With r²SCAN, we obtain for a single water molecule incorporated molecularly or as two hydroxyl groups in amorphous InGaZnO<sub>4</sub> with a low density of 5.53 g cm⁻³ (at a site beside a void where it rests at charge 0 as two hydroxyls, with O bonded to Zn at 1.96 Å, In at 2.22 Å, and O bonded to In at 2.23 Å, In at 2.23 Å, In at 2.57 Å, Fermi level at the conduction band minimum, against water vapour) (remark: a learned potential made the glass; not checked against measurements, and a related check on crystals missed; without dispersion; one site in one model; includes a lasting rearrangement of the glass) a formation energy in charge state 0 of -1.36 eV.

Calculations on the gas-phase addition WOF4 + NH3 → W(NH2)(OH)F4 with PW6B95-D3(BJ)//ωB97X-D3(BJ) (ωB97X-V for some structures) (remark: not checked against measurements) yield an enthalpy of the singlet transition state relative to the separated reactants at 298 K of 108.1 kJ/mol.

Calculations on molybdenum (100) surface, bare before adsorption, with 20.2 × 10¹⁴ Cl atoms/cm² adsorbed (periodic surface cell, 0.79 nm² in area) with r²SCAN+rVV10 (remark: a rebuilt layer, which a real surface needn't reach; r2SCAN+rVV10's magnetism here may be an artefact) yield a mean q<sub>Bader</sub>(Mo) before modification, lifted surface Mo bonded to 4 added Cl atoms of -0.10 e and a mean q<sub>Bader</sub>(Mo) after modification, lifted surface Mo bonded to 4 added Cl atoms of 1.31 e.

With PBEsol, we obtain for an oxygen atom occupying a nitrogen lattice site (ON) in 2H-aluminum nitride (charge state -1, O relaxed off-center) a shortest O–Al distance among the neighbors of O and of its initial site of 1.76 Å, an O–Al stretching force constant for the nearest Al among the neighbors of O and of its initial site of 14.5 eV/Å², a length of each of the 2nd through 3rd shortest O–Al contacts, counting neighbors of O and of its unrelaxed position of 1.84 Å, an O–Al bond-stretching force constant k (2nd–3rd closest Al among the neighbours of O and of its original site) of 8.6 eV/Å², a distance r(O–Al) to the 4th nearest Al (counting atoms neighbouring O or its site before relaxation) of 2.79 Å and a longitudinal spring constant between oxygen and its 4th nearest aluminum atom among the neighbors of its relaxed and initial positions of 0.5 eV/Å².

Calculations on an S atom (in C2H7HfO2S; bonded to H and Hf; accepting an H bond from O) of the adsorbed product of the step O-Hf(OMe)3* + H2S → O-Hf(OMe)2(SH)* + MeOH (earlier: Hf(OMe)4 monomer binds at O-H and loses OMe as MeOH) on OH-terminated α-cristobalite SiO<sub>2</sub>(101) bearing 4.9 single Si–OH groups per square nanometer (coverage 0.61 × 10¹⁴ cm⁻²) with HSE06 ΔSCF on r²SCAN+rVV10 geometries (remark: not checked against measurements; the product may have lower forms) yield a S 2p3/2 core-level shift with respect to S bound to 2 H atoms in gaseous H<sub>2</sub>S of -2.16 eV.

With LDA + Kubo-Greenwood on PBEsol geometries, we obtain for random substitution of aluminum by scandium in ScAl intermetallic (Pm-3m) (6.1 defects per 100 lattice sites, i.e. 12% of the Al sublattice, static lattice, directionally averaged) (remark: not checked against measurements; run without spin, though such a defect may be magnetic) a residual resistivity ρ<sub>0</sub> of 143 μΩ·cm and a residual resistivity per unit defect concentration of 23 μΩ cm per % of sites.

With ωB97X-D3(BJ), we obtain for the bimolecular gas-phase exchange ReCl<sub>5</sub> + AlH<sub>3</sub> → ReHCl<sub>4</sub> + AlH<sub>2</sub>Cl a Re–Cl interatomic distance for the bond that reacts in the first reactant of 2.29 Å, a Mayer bond order of the reacting Re-Cl bond in the first reactant of 1.04, a Hirshfeld charge of Re in the first reactant of 0.46 e, a separation between the Al and H atoms of the second reactant's reacting bond of 1.59 Å, an Al-H Mayer BO (reacting bond, reactant 2) of 0.95 and a Hirshfeld charge of the aluminum atom in the second reactant of 0.49 e.

With CCSD(T)//ωB97X-D3(BJ), we obtain for H⁻ formation from gaseous SiH<sub>2</sub>Br by electron-induced ion-pair dissociation, leaving SiHBr⁺ (remark: not checked against measurements) a thermochemical reaction threshold ΔE(0 K) of 10.79 eV.

Calculations on a single Cu adatom at a square-microfacet (A-type) step on the Rh(111) surface with RPBE yield an adatom energy at the step bottom relative to the terrace of -0.681 eV.

With rev-vdW-DF2, we obtain for the reaction Ti(NH2)CpCl2* → TiCp(NH)Cl2* + H* on N/Ti-terminated TiN(100) (remark: this method puts whole depositions too far uphill) an energy of reaction with all species adsorbed separately of 0.98 eV.

Calculations on GaN, layered hexagonal, buckling suppressed by constraint, cation-site dopants Zn (4.17%) and Ta (2.08%) (zero pressure, one Ga<sub>45</sub>Zn<sub>2</sub>TaN<sub>48</sub> SQS) with r²SCAN+rVV10 yield an ECN of Ga of 3.5, a mean bond distance of Ga to its bonded neighbours of 1.937 Å, an ECN of Zn of 3.2, a mean bond distance of Zn to its bonded neighbours of 1.980 Å, an ECN of Ta of 4.1 and a mean bond distance of Ta to its bonded neighbours of 1.975 Å.

Calculations on the reaction N-H* + Hf(OtBu)4 → N-Hf(OtBu)3* + tBuOH (Hf(OtBu)4 = tetrakis(tert-butoxo)hafnium) on amorphous Si3N4 with 4.3 NH2 and 4.3 NH per nm² (2.33 nm² cell, gas at 10 Pa) with transition-state theory on ωB97M-V//r²SCAN+rVV10 (remark: r2SCAN+rVV10 missed its lab check on sticking probabilities; its edge-sharing tetrahedra may be unusually reactive; one patch of a glass that a learned potential made; the slab has a lower form) yield an activation energy for reaction out of the adsorbed state from the Arrhenius equation at 250 °C of 0.52 eV, a log10 of the first-order rate constant for reaction of the adsorbed species, in s⁻¹, at 250 °C of 8.2, a base-10 logarithm of the reverse rate coefficient in s⁻¹ at 250 °C of 8.7 and a base-10 logarithm of the reactive sticking coefficient, 250 °C of -0.6.

With r²SCAN ΔSCF on r²SCAN+rVV10 geometries, we obtain for a C atom (bonded to 3 H and Si; one of 3 alike) of intact adsorbed SiMe3(OEt) on monoclinic HfO<sub>2</sub>(-111) hydroxylated to 2.3 bridged and 2.3 terminal OH groups/nm² (coverage 0.76 × 10¹⁴ cm⁻²) (remark: its lab check passed, but had no case like this) a BE(C 1s) relative to E<sub>vac</sub> of the surface prior to adsorption (single-line experimental calibration) of 289.24 eV.

With RPBE, we obtain for interstitial C at the coincidence interface of B20 CoSi(001) with bcc Ta(110) (one solute atom per 1.15 nm², matched at 6:15 surface cells, rotated by 1°, Ta strained by 2.7% and -3.2%) (remark: the same calculation in r2SCAN missed its lab check; an idealized interface, with no sites tried inside the Ta; the interface was relaxed in a higher electronic state; the host has moments that may be an artifact; the conductor would break within itself first) a change in Griffith work of interfacial separation per solute atom (Rice-Wang, negative if embrittling), solute on the tantalum fracture surface of -0.66 eV.

Calculations on a Pca2_1 ZrO<sub>2</sub> (101) slab in vacuum (8 cation layers) (polar direction c, strained +3% along both in-plane directions, compensating ions added per 39 Å² cell: 1 OH⁻ on the positive side, 1 H⁺ on the negative side) with r²SCAN+rVV10 (remark: not checked against measurements) yield a distance between cation planes 7 and 8, counting from the positively polarised side of 1.561 Å.

With r²SCAN+rVV10//rev-vdW-DF2, we obtain for the TiSi<sub>2</sub>(111) surface reaction Si<sub>3</sub>H<sub>8</sub>* → SiH<sub>3</sub>SiH<sub>2</sub>SiH<sub>2</sub>* + H* (C54 structure, Si-terminated slab, 10.3 at./nm² of preadsorbed Cl) (slab area 1.36 × 10⁻¹⁴ cm² per cell) (remark: the same calculation in rev-vdW-DF2 missed its lab check on clean surfaces' barriers; the layer has a lower arrangement that the search missed; the surface itself rearranges; counts from the reactant's rearranged layer; the top may be too high, as its layer is in a higher form than the reactant's; may include a further rebuilding of the surface) a transition-state energy relative to the gas-phase reactant of 1.83 eV.

With PBEsol on rescaled r²SCAN geometries (VASP), we obtain for C interstitial at the (111) ISF in elemental silver (Fm-3m) (remark: not checked against measurements) a segregation energy at the lowest-energy site in the fault (negative = bound) of -0.206 eV.

With HSE06 on r²SCAN+rVV10 geometries, we obtain for polar orthorhombic (Pca21) ZrO<sub>2</sub> with Ba on 9.38% of the cation sites and compensating vacancies on 4.69% of the O sites (σ = 0, Zr<sub>29</sub>Ba<sub>3</sub>O<sub>61</sub> SQS (one configuration), homogeneous P reversal through Pbcm, O anions traversing the metal planes) (remark: not checked against measurements; the polar phase is strongly distorted; includes an atom's hop to another site) a polarization reversal barrier of 111.7 meV per formula unit.

Calculations on wurtzite-structure AlN with an overall cation-site Sc fraction of 50% and the dopants filling adjacent cation layers along c in turn (Al<sub>24</sub>Sc<sub>24</sub>N<sub>48</sub> supercell, zero stress, monodomain) with LDA yield a 33 component of the piezoelectric strain tensor d of 23.1 pm/V, a 31 component of the piezoelectric strain tensor d of -9.5 pm/V, a 15 component of the piezoelectric strain tensor d of -4.7 pm/V and an effective d33,f of a film clamped by its substrate, along c of 9.98 pm/V.

Calculations on rutile-type TiO<sub>2</sub> with 1 In on the Ti sublattice and 1 F on the O sublattice per 8-formula-unit cell (energetically most favorable arrangement found, stress-free monoclinic cell (Cm), referred to ideal rutile axes with a ≤ b) with PBEsol (remark: the same calculation in PBEsol on the r2SCAN+rVV10 structure missed its lab check) yield an electronic contribution to the permittivity along a of 6.39, a relative permittivity at optical frequencies for E ∥ b of 6.39 and a clamped-ion dielectric constant in the c direction of 7.24.

With HSE06 on r²SCAN geometries, we obtain for a Ga atom (bonded to 4 O; 3.89 Å from the defect) at interstitial H (charge +1; as a hydroxyl; nearest metals Ga at 2.3 Å, Ga at 2.4 Å, Ga at 2.5 Å, Ga at 2.8 Å and Ga at 3.4 Å) in amorphous indium-gallium oxide (1:5 In:Ga) (remark: such values missed their lab check; a learned potential made the glass; includes a lasting rearrangement of the glass) a ⁷¹Ga C_Q of 10.8 MHz.

Calculations on a vacant tungsten site (VW) in Al<sub>5</sub>W intermetallic (P6<sub>3</sub>22) with r²SCAN + dilute-defect thermodynamics (remark: this method missed its lab check on diffusion in compounds) yield an Arrhenius formation energy at 300 °C at exact stoichiometry of 2.05 eV, an effective formation energy at 300 °C with 0.2 at.% excess Al of 0.83 eV and an effective formation energy at 300 °C with 0.2 at.% excess W of 3.55 eV.

Calculations on thermal ALD of NiAl on Al/Ni-terminated NiAl(110) from Ni(iPr-dad)2, then Al(N(CH3)2)3, then H2 (doses: 10 Pa for 2 s then 100 Pa for 10 s then 100 Pa for 10 s, with 5 s purges, iPr-dad: 1,4-diisopropyl-1,4-diazabutadiene) with a mean-field microkinetic model on rev-vdW-DF2 (worse than guessing on published processes) (remark: this model missed its lab check; the model has no sink for the precursor's carbon, so any that stays limits growth; no growth of NiAl, with solid AlN favoured; that may be false, as this functional puts deposition too far uphill; not yet steady) yield a net Al loading per cycle at T = 100 °C of 0.039 atoms/nm² and a net Ni loading per cycle at T = 100 °C of 0.11 atoms/nm².

With PBEsol, we obtain for a single Si adatom on bare Si(100), with buckled dimers (p(2×2)) (remark: not checked against measurements) an E<sub>ads</sub> (vs. isolated atom, negative = bound) of -4.339 eV.

Calculations on bond scission in Ta(CH<sub>3</sub>)Cl* to give TaCl* and CH<sub>3</sub>* on the N-terminated ε-TaN(10-11) slab with harmonic transition-state theory on RPBE//rev-vdW-DF2 yield a base-10 logarithm of the forward reaction rate constant in s⁻¹ at 200 °C of 6.2, a base-10 logarithm of the forward reaction rate constant in s⁻¹ at 300 °C of 7.4, a base-10 logarithm of the forward reaction rate constant in s⁻¹ at 400 °C of 8.3 and a base-10 logarithm of the per-site reverse rate constant in s⁻¹ at 300 °C and unit coverages of 6.2.

With r²SCAN + T-matrix and Boltzmann transport, we obtain for B on Si's site in 3C-SiC (F-43m) (charge -1, no free-carrier scattering, 1e20 defects/cm³) (remark: this method missed its lab check on dopants that give free carriers; the defect's scattering is probably a little low) an average phonon-defect scattering rate at 2 THz due to force-constant changes only of 0.0043 ns⁻¹, an average phonon-defect scattering rate at 3 THz due to force-constant changes only of 0.029 ns⁻¹, an average phonon-defect scattering rate at 4 THz due to force-constant changes only of 0.13 ns⁻¹, an average phonon-defect scattering rate at 6 THz due to force-constant changes only of 1.1 ns⁻¹, an average phonon-defect scattering rate at 8 THz due to force-constant changes only of 6.1 ns⁻¹ and an average phonon-defect scattering rate at 12 THz due to force-constant changes only of 34 ns⁻¹.

With ωB97M-V//ωB97X-D3(BJ), we obtain for the reaction RuOBr(g) → RuO(g) + Br(g) (remark: not checked against measurements; a ground state's spin is unsure) a dissociation energy at 0 K of 3.05 eV.

With HSE06 (relaxed in HSE06), we obtain for an interstitial O2 molecule in amorphous In-Ga-Zn oxide (In:Ga:Zn = 1:3:2) (at a site beside a void where it rests at charge 0 as a triplet O2 molecule, with O bonded to no metal, and O bonded to no metal, Fermi level at the conduction band minimum, against O2 gas) (remark: a learned potential made the glass; not checked against measurements, and a related check on crystals missed; without dispersion; one site in one model) a formation energy in charge state 0 of 1.12 eV, a formation energy in charge state -1 of 0.43 eV and a formation energy in charge state -2 of 0.05 eV.

Calculations on a free pair of neutral argon and scandium atoms (most stable electronic state found, E = 0 for the dissociated atoms) with scalar-relativistic LDA (remark: not checked against measurements) yield an E<sub>int</sub> at R = 1.1 Å of 58.76 eV, an E<sub>int</sub> at R = 1.2 Å of 40.59 eV, an E<sub>int</sub> at R = 1.3 Å of 28.07 eV, an E<sub>int</sub> at R = 1.4 Å of 19.36 eV, an E<sub>int</sub> at R = 1.5 Å of 13.21 eV and an E<sub>int</sub> at R = 1.6 Å of 8.893 eV.

Calculations on Pca2₁ ZrO<sub>2</sub> with 6.25% Si on the cation sites (in-plane lattice fixed to the polar phase's (111) plane at 0% biaxial strain, most stable orientation of this phase, one Zr<sub>30</sub>Si<sub>2</sub>O<sub>64</sub> special quasirandom structure) with PBEsol (remark: not checked against measurements) yield a pseudocubic lattice parameter, shortest axis of 5.040 Å, a middle pseudocubic lattice parameter of 5.043 Å and a longest pseudocubic lattice parameter of 5.277 Å.

With r²SCAN+rVV10 with HSE06 band edges + a polaron self-interaction correction, we obtain for Na on In's site in zinc-blende InP (F-43m) (with the pure elements as reservoirs) (remark: not checked against measurements) a formation energy with the Fermi level at midgap of 2.16 eV and a favoured charge state with the Fermi energy at the middle of the band gap of -1 e.

With r²SCAN+rVV10, we obtain for the reaction Hf(NMe2)4 → C8H23HfN4* + H* (by C-H scission; Hf(NMe2)4 = tetrakis(dimethylamido)hafnium) at a full inhibitor layer of hexafluoroacetylacetone (enol) (bound by Hhfac → C5HO2F6* + ½ H2; 2.7 per nm²) on bare Cu(111) surface (1.48 nm² of surface per supercell) (remark: not checked against measurements; the inhibitors move aside, over an unknown barrier) an E<sub>TS</sub> − E(separated reactants) of 0.18 eV, an activation barrier from the adsorbed state of 0.82 eV and a reaction energy from the separated reactants to the adsorbed products of -0.23 eV.